Task: estimate the harmonic transition-state theory on optB88-vdW//rev-vdW-DF2 result for CH3CH2I(a) → CH3CHI(a) + H(a) on the Mo(110) surface with a preadsorbed fluorine density of 10.7 atoms/nm² (A = 1.12 nm²) (remark: the same calculation in rev-vdW-DF2 missed its lab check on clean surfaces' barriers; the layer has a lower arrangement that the search missed; the layer rearranges into a higher form than its reference, and a lower one may exist).
Answer: log10 of the forward rate coefficient in s⁻¹ at 200 °C -0.3, log10 of the forward rate coefficient in s⁻¹ at 300 °C 1.9 and log10 of the forward rate coefficient in s⁻¹ at 400 °C 3.4

Q: What does LC-ωPBE-D3(BJ)/SMD//B3LYP-D4 give for the cleavage of the Si–Si bond in the Si cluster model Si(SiH3)F2-SiH3 by aqueous OH⁻ (1 further explicit water, etchant at 1 M, a competing associative pathway, the lowest found being a different one) (remark: this method missed its lab check; rough, as a constrained structure stands in for a saddle; with so few waters the barrier may be far off)?
A: The Gibbs free energy barrier at 25 °C (largest rise from the reactants or any preceding minimum) is 58.3 kJ/mol.

Task: estimate the rev-vdW-DF2 result for the reaction Ir(hfac)(CO)2* → Ir(CO)2* + hfac* on Ir(111) precovered with 6.2 CH3 per nm² (1.61 nm² cell, hfac: hexafluoroacetylacetonate) (remark: this method missed its lab check on clean surfaces' barriers; the barrier may be too high, as the path starts above the reactants' lowest state; the clean surface's value is doubtful).
Answer: ΔΔE_TS (covered − clean, each vs. gas phase) 2.31 eV

Task: estimate the transition-state theory on ωB97M-V//r²SCAN+rVV10 result for the reaction Cr(CO)6 → Cr(CO)5* + CO (neutral ligand's displacement) on β-Si3N4(0001) surface with 6.0 NH2/nm² and 6.0 NH/nm² (surface supercell of 1.50 nm²) (remark: not checked against measurements).
Answer: log10 k_ads→TS (k in s⁻¹) at 300 °C -0.1 and log10 k_ads→TS (k in s⁻¹) at 400 °C 1.8